We ran r2SCAN+rVV10 on a bilayer of ZrSSe (S-Zr-Se from the bottom) on GaSe in AbbA AbC stacking (stacking listed bottom to top, anions in uppercase, layers strained to a common in-plane lattice constant) (remark: not checked against measurements) and found that its E_rel vs. AbbA BcA stacking is 70.39 meV per unit cell, its van der Waals gap (distance between facing atomic planes) is 3.736 Å and its Δφ (electrostatic potential in vacuum, above minus below) is -203.3 mV.
When a bilayer of PtSSe (Se-Pt-S from the bottom) on GaS midway between AbbA BcA and AbbA CaB stacking (stacking listed bottom to top, anions in uppercase, layers strained to a common in-plane lattice constant) is calculated with DFT-LDA (remark: not checked against measurements), the E_rel vs. AbbA BcA stacking is 11.83 meV per unit cell, the van der Waals gap (distance between facing atomic planes) is 3.128 Å and the Δφ (electrostatic potential in vacuum, above minus below) is -792.2 mV.
We ran HSE06-D3(BJ) on r2SCAN+rVV10 geometries on a bilayer of HfSSe (S-Hf-Se from the bottom) on GaSe in AbbA AbC stacking (stacking listed bottom to top, anions in uppercase, layers strained to a common in-plane lattice constant) (remark: not checked against measurements; sensitive to the layer spacing, which this method didn't relax) and found that its E_rel vs. AbbA BcA stacking is 107.16 meV per unit cell.